Task: estimate the PBEsol ΔSCF on r2SCAN+rVV10 geometries result for a surface Co atom (bonded to 6 Si, and to S of the adsorbate; level with the adsorbate-free surface's top heavy atom) beside reacted SF6 (split into F3S (on Co) and 3 × F (on Si)) on CoSi2(111) (bare, Si-Co-Si termination) (adsorption density 0.91 nm⁻²) (remark: its lab check passed, but had no case like this; other products may be lower).
Answer: Co 2p3/2 binding energy shift relative to the substrate peak 0.78 eV

Task: estimate the r2SCAN ΔSCF on r2SCAN+rVV10 geometries result for a surface Co atom (bonded to 9 Co, and to O of the adsorbate; 0.1 Å above the adsorbate-free surface's top heavy atom; one of 4 alike) beside intact adsorbed MoO2Cl2 on bare Co(0001) (coverage 1.19 per nm²) (remark: its lab check passed, but had no case like this; partly dissociated, with a bond stretched by over 18%; at best metastable, as a reacted form is lower; about the mean of a spin-split line).
Answer: Co 2p3/2 binding energy shift relative to the substrate peak -0.09 eV, Co 2p3/2 CLS in the initial-state approximation, relative to the substrate peak -0.11 eV and final-state relaxation term in BE(Co 2p3/2) − BE(substrate Co 2p3/2) 0.02 eV

Task: estimate the r2SCAN ΔSCF on r2SCAN+rVV10 geometries result for a Co atom (bonded to 7 C, and to Ga of the surface) of intact adsorbed CoCp(CO)2 on bare amorphous InGaZnO4 (coverage 0.86 per nm²) (remark: not checked against measurements; one small patch, and a learned potential made the glass; a bond of the surface opens; less sure for a transition metal in a compound).
Answer: core-level Co 2p3/2 binding-energy shift (relative to Co bonded to 7 C in gaseous CoCp(CO)2) 0.02 eV, initial-state part of the Co 2p3/2 shift (relative to Co bonded to 7 C in gaseous CoCp(CO)2) 1.40 eV and final-state (screening) part of the Co 2p3/2 shift (relative to Co bonded to 7 C in gaseous CoCp(CO)2) -1.38 eV

Task: estimate the RPBE ΔSCF on r2SCAN+rVV10 geometries result for a Co atom (bonded to 7 C, and to Rh of the surface) of intact adsorbed CoCp(CO)2 on clean (111) surface of rhodium (adsorption density 1.01 nm⁻²) (remark: not checked against measurements; at best metastable, as a reacted form is lower; less sure for a transition metal in a compound).
Answer: core-level Co 2p3/2 binding-energy shift (relative to Co bonded to 7 C in gaseous CoCp(CO)2, after adding the adsorbate-free surface's work function) -2.59 eV